1. reaction CH3OH* → CH3* + OH* on Ir(111) precovered with 1.9 (MeCp) per nm², supercell area of 1.61 nm²: harmonic transition-state theory on optB88-vdW//rev-vdW-DF2 (remark: the same calculation in rev-vdW-DF2 missed its lab check on clean surfaces' barriers) log10 of the forward rate constant in s⁻¹ (200 °C) -7.6, log10 of the forward rate constant in s⁻¹ (300 °C) -4.3, log10 of the forward rate constant in s⁻¹ (400 °C) -1.9, log10 of the backward rate constant in s⁻¹ (300 °C, per site at unit coverages) -6.8, log10 of the reaction probability per collision from the gas (300 °C, if the layer doesn't block it) -14.3
2. dissociation of adsorbed H$_2$O$_2$ into adsorbed OOH and H on Rh(111) at an EtCp precoverage of 1.9 nm⁻², supercell area of 1.57 nm²: harmonic transition-state theory on RPBE//rev-vdW-DF2 (remark: may be too fast, as any rise to the separated fragments isn't counted; a reactant or product has no intact minimum) log10 of the forward rate constant in s⁻¹ (200 °C) 6.7, log10 of the forward rate constant in s⁻¹ (300 °C) 7.8, log10 of the forward rate constant in s⁻¹ (400 °C) 8.5